Calculated properties

- La-Co compound La4Co3 (R-3m, #166): r2SCAN meta-GGA Bader volume averaged over La sites 25.2 Å^3, Bader volume averaged over Co sites 24.9 Å^3
- Sr-Mg-Ir compound SrMg4Ir (Pmma, #51): r2SCAN meta-GGA (remark: metallic, and in good metals electrons carry most of the heat) B/G 1.69, longitudinal wave speed c_L 4.13 km s⁻¹, shear sound velocity 2.38 km s⁻¹, mean sound speed 2.64 km s⁻¹, Debye temperature T_D 271 K, κ_min 0.59 W m-1 K-1
- Ba5Nb3O3F20 (P63/m): r2SCAN meta-GGA shear elastic modulus 23.5 GPa, E-modulus 61.5 GPa, Poisson ratio 0.31, ρ_calc 4.83 g cm⁻³, bulk modulus B 53.4 GPa, universal elastic anisotropy index 0.37
- Rh-Ir compound RhIr2 (Immm, #71): r2SCAN meta-GGA number of electrons in occupied 4d states per Rh atom 8.2, E_F-referenced center of mass of the occupied Rh 4d partial DOS -3.38 eV, number of electrons in occupied 5d states per Ir atom 7.8, E_F-referenced center of mass of the occupied Ir 5d partial DOS -3.92 eV
- sodium lithium nickel fluoride (Na2Li2NiF6) (P-31m, #162): r2SCAN+U shifted to the HSE06 gap direct absorption onset at α = 1 μm⁻¹ 6.70 eV, calculated energy difference ΔE (absorption onset minus band gap) 0.10 eV, direct absorption onset at α = 10 μm⁻¹ 8.15 eV, direct absorption coefficient at 589 nm 0.00 per μm, ideal solar cell efficiency for a 0.5 μm thick absorber with direct absorption only 0.0 %
- C26H24CoN10O4S4 (P-1): r2SCAN+rVV10 E_form -0.1 eV/atom
- Pd-Pt-Cu compound Pd3Pt4Cu (C2/m, #12): r2SCAN meta-GGA number of electrons in occupied 4d states per Pd atom 9.2, E_F-referenced center of mass of the occupied Pd 4d partial DOS -2.86 eV, number of electrons in occupied 5d states per Pt atom 9.0, E_F-referenced center of mass of the occupied Pt 5d partial DOS -3.16 eV, number of electrons in occupied 3d states per Cu atom 9.7, E_F-referenced center of mass of the occupied Cu 3d partial DOS -2.18 eV
- SiPF (P3m1, #156): r2SCAN+rVV10 B/G 1.42, longitudinal wave speed c_L 5.24 km s⁻¹, shear sound velocity 3.16 km s⁻¹, mean sound speed 3.49 km s⁻¹, Debye temperature T_D 389 K, κ_min 0.90 W m-1 K-1
- K2MoO2(P2O7) (C2/c, #15): r2SCAN meta-GGA E_form -2.4 eV/atom
- MgIn2Te4 (I-4): r2SCAN+rVV10 avg. Bader charge (Mg) 1.59 e, avg. Bader charge (In) 0.82 e, avg. Bader charge (Te) -0.81 e
- La-Co-Ni-Ir compound La8CoNi2Ir (P2/m, #10): r2SCAN meta-GGA N(E_F) with SOC 0.72 per eV per atom, cohesive energy with SOC 4.48 eV/atom
- vanadium bromide (VBr4) (P-42m, #111): r2SCAN+U+rVV10 shifted to the HSE06 gap direct absorption coefficient at 589 nm 3.4 per μm, ideal solar cell efficiency for a 0.5 μm thick absorber with direct absorption only 14.4 %
- V-W compound V5W3 (Cmmm, #65): r2SCAN meta-GGA 3d-projected local density of states at the Fermi level per eV per vanadium atom 1.22, 5d-projected local density of states at the Fermi level per eV per tungsten atom 0.45
- Zr-Pd-Zn compound ZrPd3Zn2 (P-3m1, #164): r2SCAN meta-GGA bare conduction-electron plasma energy E_p 4.20 eV, smallest eigenvalue of the unscreened plasma frequency tensor 3.27 eV, lowest plasmon frequency 12.83 eV, plasmonic quality factor −ε_1/ε_2 at 633 nm 0.19, solar absorptance of an opaque sample 40 %, visible transmittance T_vis at a film thickness of 10 nm 37 %
- sodium vanadium bromide (Na2V3Br8) (R-3m, #166): r2SCAN+U+rVV10 shifted to the HSE06 gap refractive index n (λ → ∞) 1.84, high-frequency dielectric constant 3.38, refractive index at a wavelength of 589 nm 1.87, birefringence Δn at long wavelengths 0.024, birefringence at 589 nm 0.027, ν_d 33
- Sc-Pd-Zn-Ga compound Sc4Pd2ZnGa (R-3m, #166): r2SCAN meta-GGA closest Sc–Pd contact distance 2.86 Å, closest Sc–Zn contact distance 2.87 Å, closest Sc–Ga contact distance 2.88 Å